{"formula": "theta-Al2O3", "sg": "C2/m", "case": "N on O's site, charge 0, spin 1/2, on the O site with 3 Al at a mean 1.79 Å, about Cs symmetry", "xc": "DD-PBE0 on HSE06 geometries", "summed spin population Σρ(Al) [electrons]": 0.00, "summed spin population Σρ(N) [electrons]": 0.87, "summed spin population Σρ(O) [electrons]": 0.13}